| Compound | Space group | Case | Theory | Remark | Result |
|---|---|---|---|---|---|
| an α-In2Se3-type monolayer of Ga2O3 | - | uniform polarization reversal at fixed lattice | GGA-PBEsol | not checked against measurements | ferroelectric switching barrier 82.26 meV per 5-atom cell |
| amorphous In-Ga-Zn oxide (In:Ga:Zn = 1:2:1) | - | Zn atom (neighbours O at 1.95, 1.99, 2.13 and 2.28 Å; H at 1.69 Å; nearest metal Ga at 2.79 Å; 1.69 Å from the defect) at interstitial H (charge -1; as H on metal; nearest metals Zn at 1.7 Å, Ga at 1.9 Å, Zn at 2.4 Å, Ga at 2.5 Å and In at 3.4 Å) | LAK on r2SCAN geometries | such values missed their lab check; a learned potential made the glass; usually not the lowest form at this charge | ⁶⁷Zn quadrupole coupling constant (C_Q) 20.4 MHz; electric field gradient asymmetry parameter 0.71 |
| 2H-MoS2 | P63/mmc | Ti on Mo's site next to interstitial H, 2H polytype, at the measured lattice, charge -1 | r²SCAN | such values missed their lab check, which had only other elements | ΔEB(S 2p) w.r.t. perfect bulk (initial-state approx., 1 atom, 0.8 Å from defect center) 0.61 eV; initial-state chemical shift of the S 2p binding energy with respect to the defect-free host, averaged over 2 atoms located 2.5 Å from the center of the defect -0.94 eV; ΔEB(S 2p) w.r.t. perfect bulk (initial-state approx., 1 atom, 3.0 Å from defect center) -0.86 eV; ΔEB(S 2p) w.r.t. perfect bulk (initial-state approx., 1 atom, 3.4 Å from defect center) -0.10 eV; initial-state chemical shift of the Mo 3d binding energy with respect to the defect-free host, averaged over 2 atoms located 3.6 Å from the center of the defect -0.59 eV; S 2p BE(defective) − BE(pristine), initial state only, 2-atom mean for the lower-valued of 2 kinds of site at 3.9 Å from the defect centre -0.96 eV |
| ordered Hf0.5Zr0.5O2 | Pc, No. 7 | pair made of Hf-site W and H in an interstitial position (W(Hf)–H(i)), total magnetic moment 1 μB for q = 0 and 2 μB for q = -1, metastable configuration at q = -1 | DD-r2SCAN | the carrier changes its orbital on the way; one vibration describes it poorly; the host also self-traps holes; such barriers missed their lab check, and real ones can be far lower | Marcus activation energy for hole capture by the defect in charge state -1 1.43 eV |
| monoclinic HfO2(010) between TiN(001) electrodes | - | O atom (bonded to 1 Si at 1.61 Å and 1 Hf at 2.00 Å with an angle of 141°; bonded to the added Si; 4.1 Å into the monoclinic HfO2(010) from the electrode's outer plane) at Si on Hf's site (3.1 Å into the monoclinic HfO2(010) from the electrode's outer plane) in a stack | PBEsol ΔSCF on r2SCAN geometries | atoms' shifts narrowly missed their lab check; one small model of the interface; the stack has a lower, rebuilt form; includes a wider rearrangement of the stack; the oxide's binding energies are probably too high | O 1s BE (vs. EF, calibrated to one measured line) 531.99 eV |
| otherwise uncovered germanium (001) surface with 2×1 periodicity | - | reaction B(C2H5)2* → BC2H5* + H* + C2H4(g) (β-hydride elimination; the group's β H atom goes to a surface Ge atom that is three or more bonds from its site) at the two atoms of one dimer (Ge-B(C2H5)2 and Ge-H), slab model with a 2.56 nm² lateral cell | r2SCAN+rVV10 | not checked against measurements | reaction energy with products at infinite separation 2.42 eV |
| ferroelectric o-phase (Pca21) Hf0.5Zr0.5O2 (001) layer between two grounded N-terminated TiN (111) contacts | - | 8 cation planes thick, ordered alloy, rock-salt TiN strained to fit the film, abrupt single-domain model, polarization counted from cubic fluorite, with 1/2 O removed for each outermost cation at its top interface, polarized toward the top interface, at the interface that the polarization points toward | r2SCAN+rVV10 | not checked against measurements; an electrode reconstructed; the film reconstructed here | area-normalised count of contacts from film hafnium to electrode nitrogen 10.1 per nm²; shortest contact distance between film Hf and electrode N atoms 2.20 Å; average Hf(film)–N(electrode) bond length 2.32 Å; area-normalised count of contacts from film zirconium to electrode nitrogen 11.4 per nm²; shortest contact distance between film Zr and electrode N atoms 2.20 Å; average Zr(film)–N(electrode) bond length 2.42 Å |
| gaseous Zn(NCO) | - | name: (isocyanato)zinc | binary-encounter-Bethe (BEB) theory on G0W0 levels//ωB97X-D3(BJ) | not checked against measurements | kiz (Maxwellian, Te = 2 eV) 2.3e-16 m³/s; kiz (Maxwellian, Te = 3 eV) 1.7e-15 m³/s; kiz (Maxwellian, Te = 5 eV) 1e-14 m³/s; kiz (Maxwellian, Te = 10 eV) 5.1e-14 m³/s |
| C diffusing along the (20-21)[1-210] STGB of hcp Ru | - | - | RPBE | the same calculation in r2SCAN missed its lab check | Em of interstitial C along [1-210] 0.84 eV; Em of interstitial C along [10-1-4] 2.40 eV |
| silicon carbide | F-43m, No. 216 | interstitial sodium at the 90° Shockley partial with an carbon core, Burgers vector 1/6⟨112⟩, line along ⟨110⟩, glide plane (111), core structure: glide set, with the double-period reconstruction, one defect per 12.3 Å of line | dielectric-dependent r2SCAN hybrid on r2SCAN geometries | the same calculation in r2SCAN missed its lab check in Si | defect–dislocation binding energy for q = +1, positive for attraction 3.36 eV |
| interstitial H near the interface of Al2O3 on In0.5Ga0.5As(110) | - | 0.1 Å into the In0.5Ga0.5As from interface 2, the lower (110) face of In0.5Ga0.5As against Al2O3, bonded to 1 As at charge +1, bonded to 1 Ga at charge -1, Fermi level at the VBM of In0.5Ga0.5As, against H2 molecules | r²SCAN | one site in one model; its depth differs with its charge; not checked against measurements | formation energy of the +1 charge state 0.19 eV |
| zinc-blende indium phosphide | - | In-site Nb (Nb(In)), total spin moment of 0 μB in the +2 charge state and 1 μB in the +1 charge state | r²SCAN | such barriers missed their lab check, and real ones can be far lower | Eb (Marcus), electron capture, q = +2 1.02 eV; height of the crossing point above the initial-state minimum in the configuration coordinate diagram, hole capture at q = +1 0.00 eV; Marcus activation energy for hole capture by the defect in charge state +1 0.00 eV |
| ruthenium aluminide | Pm-3m, No. 221 | Ta diffusion via vacancies, Ta substituting for Ru together with an Ru vacancy as the initial state, whose lowest-energy solute-vacancy complex places Ta on an Al site | optB86b-vdW on r2SCAN geometries | not checked against measurements; an upper bound; activation energies built on it missed their lab check | barrier to long-range 3D migration 2.69 eV; highest saddle-point energy for solute jumps, relative to the most stable solute–vacancy pair 2.09 eV |
| boron nitride | F-43m, No. 216 | As_N at the perfect screw dislocation, Burgers vector 1/2⟨110⟩, line along ⟨110⟩, lowest-energy core found, one defect per 10.2 Å of dislocation line | HSE06 on r2SCAN geometries | the same calculation in r2SCAN missed its lab check in Si | defect–dislocation binding energy for q = 0, positive for attraction 1.18 eV |
| chd adsorbed on Rh(111) precovered with 2.5 Me-amd per nm² | - | 1.57 nm² cell, Me-amd: N,N'-dimethylacetamidinate, chd: 1,3-cyclohexadiene | rev-vdW-DF2 | - | net Bader charge of the adsorbate -0.28 e; Δφ on adsorption -0.12 eV; wavenumber of the stiffest harmonic adsorbate mode 3026 cm^-1 |
| prereaction complex for gas-phase formation of Sn(CH3CH2O)Cl and HCl from SnCl2 and CH3CH2OH by protonolysis | - | total electron spin 0 | r2SCAN-D4//ωB97X-D3(BJ) | not checked against measurements | relative enthalpy ΔH at 298 K (isolated reactants taken as zero) -78.6 kJ/mol |
| hydroxylated α-Al2O3(1-102), with 4.1 terminal OH and 4.1 bridging OH per nm², after adsorbing 4.9 HF per nm² | - | periodic surface cell, 1.22 nm² in area | HSE06//r2SCAN+rVV10 | the starting surface has a lower form | E_HOMO of the slab's top half (vs. vacuum level) -7.87 eV; lowest unoccupied state in the upper half of the slab, referenced to the vacuum level -1.03 eV |
| third transition state in the aqueous cleavage of the Hf-O bond of Hf(OH)3-OSi(OH)3 (a cluster model of a silicate of Hf) by HCl | - | 3 further explicit waters, etchant at 1 mol/L, its parts already together, a path on which the metal first binds the new group; at this point: Hf-O breaks | B3LYP-D4/C-PCM | - | Hf–O distance to the leaving group 2.808 Å; modulus of the imaginary frequency ωi 58 cm^-1 |
| single Ru atom adsorbed at the B step edge (triangular microfacet) of Re(0001) | - | - | transition-state theory on r2SCAN+rVV10 | this method missed its lab check on barriers | per-path rate constant for hopping along the foot of the step at 25 °C 17000 s⁻¹; per-path rate constant for hopping along the foot of the step at 100 °C 680000 s⁻¹; per-path rate constant for hopping along the foot of the step at 250 °C 4.5e+07 s⁻¹; per-path rate constant for hopping along the foot of the step at 400 °C 4.7e+08 s⁻¹ |
| Si | Fd-3m | interstitial Ca at the perfect 60° dislocation, Burgers vector 1/2⟨110⟩, line along ⟨110⟩, glide plane (111), core structure: glide set, with a 5/7 ring and its core atoms paired along the line, one defect per 15.4 Å of line | r²SCAN | this method missed its lab check | defect–dislocation binding energy at EF = EV + 0.21 eV, positive for attraction 2.92 eV; defect–dislocation binding energy at EF = EV + 0.34 eV, positive for attraction 2.92 eV |
| reaction TaCp(NH)* + H* → Ta(NH)* + CpH* on N-terminated ε-TaN(10-11) | - | - | r2SCAN+rVV10//rev-vdW-DF2 | this method puts whole depositions too far uphill | ΔrE for separately adsorbed species 1.44 eV |
| amorphous indium gallium oxide with an atomic In:Ga ratio of 1:2 | - | O atom (bonded to 1 In and 2 Ga at 1.86 to 2.13 Å), melt-quench model no. 3, without defects | r²SCAN | such values missed their lab check; a learned potential made the glass | ¹⁷O quadrupolar coupling constant C_Q 2.17 MHz; electric field gradient asymmetry parameter 0.84 |
| hafnium carbide | Fm-3m, No. 225 | C-site Co (Co(C)) | PBEsol on r2SCAN geometries | not checked against measurements | Co impurity formation energy, referenced to bulk Co and diamond 4.84 eV |
| one excess W atom in organosilicate low-k dielectric (SiCOH) with 1/4 of bridges as CH2 | - | EF halfway between the valence and conduction band edges | r²SCAN | not checked against measurements; the glass is a bond-switching model; no lower charge was tried | q of the most stable charge state 0.00 e |
| freestanding (100)-oriented Hf0.5Zr0.5O2 thin film 6 cation layers thick, cut from the ferroelectric orthorhombic Pca2_1 phase | - | c as polar axis, alternating Hf and Zr planes, 1×2 cell, no passivation, 2 Sc for Hf with 1 O vacancy per cell of 51 Å², dopants in the top cation layer at the face lower in vacuum level before doping | PBEsol on r2SCAN+rVV10 geometries | not checked against measurements | solution energy of Sc taking up bixbyite Sc2O3 and giving off monoclinic HfO2 -0.112 eV per Sc; change in the vacuum-level step ΔE_vac due to doping (high-E_vac minus low-E_vac surface, labeled before doping) 0.42 eV |
| gas-phase dissociation YCl3(NMe3) → YCl3 + NMe3 | - | - | ωB97M-V//ωB97X-D3(BJ) | not checked against measurements | BDE at 0 K 1.74 eV |
| amorphous indium zinc oxide with an atomic In:Zn ratio of 1:1 | - | Zn atom (bonded to 4 O; 3.81 Å from the defect) at an O vacancy holding one H (charge +1; as H on metal; the missing O was bonded to 1 In and 3 Zn; nearest metals In at 1.8 Å, Zn at 2.1 Å, Zn at 2.3 Å, Zn at 3.1 Å and Zn at 3.3 Å) | r²SCAN | not checked against measurements; a learned potential made the glass; includes a lasting rearrangement of the glass; without the cell's charged background, about 0.2 eV higher per unit of positive charge; with the core hole its sign may differ | Zn 1s XPS binding energy shift (initial-state approximation) referenced to the mean of all Zn sites in the defect-free film -0.45 eV; initial-state chemical shift of the Zn 1s XPS binding energy from the same atom's defect-free value 0.05 eV |
| (10-10) LaCl3 surface | - | reaction La* + Cl* + C2H6(g) → La(C2H5)* + HCl(g) at a top La atom (originally bonded to 8 Cl), periodic surface cell, 1.96 nm² in area | r2SCAN+rVV10 | not checked against measurements | reaction energy of ligand uptake 2.85 eV |
| dangling bond of C3≡Si• type near the SiO2/4H-SiC(1-100) interface | - | 0.2 Å into the 4H-SiC from interface 1, total charge 0, reaction: Si• + HF → Si-F + H | RPBE + transition-state theory with a kT/h prefactor | one path at one site in one model; the released atom ends up bonded, not free; a higher saddle may be missing; the products have a lower arrangement; not checked against measurements | log10 of the reverse-reaction rate per second with zero-point vibrational energy correction, 125 °C 3.6; log10 of the reverse-reaction rate per second with zero-point vibrational energy correction, 400 °C 7.6 |
| the reaction TaI5* → TaI4* + I* on Si-terminated TaSi2(10-12) precovered with 6.5 I per nm² | - | 1.53 nm² cell | rev-vdW-DF2 | this method missed its lab check on clean surfaces' barriers; the surface itself rearranges; an adsorbed state may be short-lived; it may split as it lands; the search may have missed a lower arrangement of the layer; the barrier may be too low, as DFT didn't follow the whole path | forward activation barrier from the adsorbed reactant 1.22 eV |
| hydroxyl-covered anatase TiO2(001) with a terminal OH density of 4.7 × 10¹⁴ cm⁻² | - | intact adsorbed Hf(OMe)4, adsorption density 0.78 nm⁻² | r2SCAN on r2SCAN+rVV10 geometries | the real surface's full reconstruction is left out | vacuum level (VL) shift due to the adsorbate, referenced to the adsorbate-free surface -1.06 eV |
| zirconium | P63/mmc, No. 194 | B–vacancy complex, vacancies in thermal equilibrium, B2H6 and H2 partial pressures of 1 bar each, neglecting compound formation | r²SCAN | not checked against measurements; a site further from the vacancy may bind it more; beyond the dilute limit, so only a formal value | base-10 logarithm of the solid solubility of boron at 800 °C in atoms per matrix atom -1.4 |